DFT results

At the mBJ level, Ga$_2$Te$_5$ (digallium pentatelluride) [I4/m] (+1% uniaxial strain along [100]) (remark: doubtful) shows a hole mass (harmonic mean over directions) of 0.505 m_e.

At the r²SCAN+D3(BJ) level, C$_6$H$_8$N$_{10}$O$_{10}$ [P$\bar{1}$] (at 3 GPa) (remark: doubtful) shows a hole mass (harmonic mean over directions) of 2.261 m_e.

At the MGGAC level, InAlS2 [C2/c] shows a hole mass (harmonic mean over directions) of 0.204 m_e.

At the HSE12 level, C$_4$H$_{16}$B$_5$NO$_{11}$ [P1] (+1.5% biaxial strain in the (001) plane, other dimensions held) (remark: doubtful) shows a hole mass (harmonic mean over directions) of 8.471 m_e.

At the DFT (LDA) level, C$_6$H$_6$O$_4$ [P2$_1$] (remark: doubtful) shows a hole mass (harmonic mean over directions) of 4.393 m_e.

At the DFT-PBEsol level, BaC$_2$ (barium acetylide) [C2/m] (on the lattice of CaC2) shows a hole mass (harmonic mean over directions) of 1.139 m_e.

At the MGGAC level, Se$_3$Te$_2$ [Cc] (+2.4% biaxial strain in the (001) plane) shows a hole mass (harmonic mean over directions) of 0.948 m_e.

At the rev-vdW-DF2 level, In3GaS4 [Cm] shows a hole mass (harmonic mean over directions) of 0.241 m_e.

At the DFT-r2SCAN level, perovskite BiO$_3$Sr (+3% biaxial strain in the (010) plane, other dimensions held) (remark: doubtful) shows a hole mass (harmonic mean over directions) of 0.972 m_e.

According to DFT-HSE06, BiHRbY [R3m] (remark: doubtful) has a hole mass (harmonic mean over directions) of 1.441 m_e.

According to DFT-r2SCAN, Mg$_2$O$_5$Te [C2/c] (remark: doubtful) has a hole mass (harmonic mean over directions) of 3.091 m_e.

According to SG4, Pb3HgSSe3 [Cm] has a hole mass (harmonic mean over directions) of 0.353 m_e.

According to MS2, SrTlO6Br [P312] (remark: doubtful) has a hole mass (harmonic mean over directions) of 8.274 m_e.

According to DFT-PBEsol, ordered AlP$_{0.4}$As$_{0.2}$Sb$_{0.4}$ [I$\bar{4}$m2] (remark: doubtful) has a hole mass (harmonic mean over directions) of 0.263 m_e.

According to DFT-r2SCAN, cubic CaSiO3 perovskite [Pm-3m] (-4.5% uniaxial strain along [001], other dimensions held) has a hole mass (harmonic mean over directions) of 0.875 m_e, an energy relative to the unstrained cell of 27.14 meV/atom and a uniaxial stress, positive in tension of -22.09 GPa.

According to DFT-r2SCAN, pseudobrookite-type O$_5$Sc$_2$Ti has a hole mass (harmonic mean over directions) of 1.418 m_e.

At the rVV10 level, C$_{56}$H$_{62}$Sn$_2$ [P$\bar{1}$] (remark: doubtful) shows a hole mass (harmonic mean over directions) of 0.847 m_e.

According to DFT-r2SCAN, Ba$_4$Cl$_{10}$Sn [I4/m] has a hole mass (harmonic mean over directions) of 2.410 m_e.

At the DFT-HSE06 level, NiO$_6$Sr$_2$U [Fm$\bar{3}$m] (remark: doubtful) shows a hole mass (harmonic mean over directions) of 1.270 m_e.

According to DFT-r2SCAN, ZnGaAlS4 [I-4] (at 1 GPa) has a hole mass (harmonic mean over directions) of 0.549 m_e.

According to DFT-PBEsol, La$_4$O$_{12}$Ti$_3$ [R$\bar{3}$] (-0.8% biaxial strain in the (0001) plane) (remark: doubtful) has a hole mass (harmonic mean over directions) of 1.355 m_e.

At the DFT-PBEsol level, Be$_3$HgS$_3$Te [P3m1] shows a hole mass (harmonic mean over directions) of 0.335 m_e.

At the DFT-PBEsol level, ordered Ta$_{1.5}$Nb$_{0.5}$O$_5$ [Cm] (at 8 GPa) (remark: doubtful) shows a hole mass (harmonic mean over directions) of 2.646 m_e.

According to DFT-PBEsol, O$_3$SbSr [C2/m] (remark: doubtful) has a hole mass (harmonic mean over directions) of 0.838 m_e.